compound  symmetry  method  remark  result  experiment
Li2Be(CN2)2  P42/nnm  HSE06 hybrid DFT  -  cell volume per atom 12.0 A^3/atom  -
Sr2Pt2Al  Immm  GGA-PBEsol  -  resistivity ρ at 300 K 20.2 μΩ-cm  -
Ag2MgI4  I-42m, No. 121  r2SCAN+rVV10  -  cell volume per atom 36.4 A^3/atom  -
Ir2BeGa  Fm-3m  r2SCAN meta-GGA  -  E_f -0.53 eV/atom  -
Zr2N2S  P-3m1  r2SCAN meta-GGA  -  hole effective mass in the heaviest direction 0.57 m0; separation ΔE between the top valence band and the next lower band at the hole band edge 1.02 eV; closest approach in energy of the next band to the lowest conduction band in the vicinity of the CBM 1.83 eV; closest approach in energy of the top valence band to the next lower band around the VBM 0.91 eV  -
zinc-blende CuBr  -  HSE06 hybrid DFT  -  total magnetic moment per atom 0.00 μB per atom  -
Na2TaNbS4  Pmma  r2SCAN meta-GGA  -  isotope-pure κ_ph at T = 300 K, averaged over directions (BTE, r2SCAN) 12.76 W/m·K; r2SCAN BTE 4ph share of heat-carrying phonon scattering at T = 300 K 7 %  -
CsCuS  Cmcm, No. 63  DD-r2SCANH with spin-orbit coupling  -  calculated bandgap energy 3.33 eV  -
Ho3MgC  Pm-3m, No. 221  PET-OMat, Reuss's bound at 300 K (on a structure that the potential relaxed and DFT didn't)  -  Reuss bulk modulus at 300 K from a machine-learning interatomic potential 63 GPa  -
Pt2Zn2SnSb  P-4m2, No. 115  r2SCAN+rVV10  -  total magnetic moment per atom 0.00 μB per atom  -
BaAu2Ga2  I4/mmm, No. 139  r2SCAN meta-GGA  -  cell volume per atom 23.2 A^3/atom  -
HgAlS2  C2, No. 5  r2SCAN+rVV10  -  total magnetic moment per atom 0.00 μB per atom  -
YBi2Se4Cl  C2/m, No. 12  r2SCAN+rVV10  -  total magnetic moment per atom 0.00 μB per atom  -
Pt3Si  I4/mcm  r2SCAN meta-GGA  -  crystal density 17.29 g/cm³; E_coh 5.92 eV/atom; density of states at the Fermi energy 0.19 per eV per atom  Pt3Si (α, low-temperature, GePt3 type, C2/m): density 17.56 g/cm³
Th3SiC  Cmcm  r2SCAN meta-GGA  -  E_f -0.49 eV/atom  -
NaBO2  Cmc21  HSE06 hybrid DFT  -  calculated direct band gap 6.12 eV  -
GeICl  Pnma, No. 62  r2SCAN+rVV10  -  crystal density 4.31 g/cm³; E_hull (compound itself excluded from the hull) 17 meV atom⁻¹; E_coh 2.89 eV/atom  -
ordered CuBr0.5Cl0.5  P-4m2, No. 115  r2SCAN+D4  -  cell volume per atom 20.6 A^3/atom  -
SrRh2Bi2  I4/mmm, No. 139  r2SCAN meta-GGA  the magnetic order is undecided  max. atomic moment 0.40 μ_B; magnetization 0.09 T; abs((N_↑ − N_↓)/(N_↑ + N_↓)) at E_F 4 %; energy advantage of parallel spin alignment over the best alternative arrangement 0.7 meV per magnetic atom  -
Ho2MgTiO6  P21/m, No. 11  GGA-PBEsol  -  E_f -3.38 eV/atom  -
Hf2PdH2  I4/mmm, No. 139  GGA-PBEsol  -  clean-limit coherence length 66 nm; λ × mean-squared phonon energy 1313 meV²; spread of SC gap Δ(k) over the FS 53 %; defect-free London length λ_L 53 nm; Allen–Dynes logarithmic average frequency 10.3 meV  -
Sr3SiO5  P4/ncc, No. 130  r2SCAN meta-GGA  -  E_f -3.22 eV/atom  -
KTlCl  Cmcm  r2SCAN+rVV10, from the optical spectrum  -  plasma frequency ω_p of the free electrons 4.40 eV  -
YZrAu2  Fm-3m, No. 225  GGA-PBEsol  -  cell volume per atom 20.8 A^3/atom  -